Simulation summary

Q: What does HSE06 on r2SCAN geometries give for an In atom (bonded to 5 O at 2.06 to 2.32 Å) in amorphous indium-gallium oxide (3:1 In:Ga) (quenched sample no. 6, free of defects) (remark: such values missed their lab check, which had only other elements; a learned potential made the glass)?
A: The nuclear quadrupole interaction constant C_Q(¹¹⁵In) is 140 MHz.

Task: estimate the HSE06 on r2SCAN geometries result for an In atom (bonded to 5 O; 3.99 Å from the defect) at an O vacancy (charge +2; the missing O was bonded to 3 In and 1 Zn; nearest metals In at 2.3 Å, In at 2.5 Å, In at 2.6 Å, In at 2.8 Å and Zn at 2.9 Å) in amorphous In-Zn oxide (In:Zn = 2:1) (remark: such values missed their lab check, which had only other elements; a learned potential made the glass; includes a lasting rearrangement of the glass).
Answer: nuclear quadrupole interaction constant C_Q(¹¹⁵In) 229 MHz

Task: estimate the HSE06 on r2SCAN geometries result for an In atom (bonded to 5 O at 2.08 to 2.20 Å) in amorphous indium-zinc oxide (5:1 In:Zn) (quenched sample no. 6, free of defects) (remark: such values missed their lab check, which had only other elements; a learned potential made the glass).
Answer: nuclear quadrupole interaction constant C_Q(¹¹⁵In) 232 MHz

Task: estimate the r2SCAN meta-GGA result for an In atom (bonded to 5 O; 3.36 Å from the defect) at interstitial H (charge +1; as a hydroxyl; nearest metals Zn at 2.5 Å, In at 2.7 Å, In at 2.8 Å, In at 2.8 Å and In at 3.4 Å) in amorphous InGaZnO_x (In/Ga/Zn molar ratio 10/1/1) (remark: such values missed their lab check, which had only other elements; a learned potential made the glass).
Answer: nuclear quadrupole interaction constant C_Q(¹¹⁵In) 241 MHz and quadrupolar asymmetry parameter η$_Q$ 0.65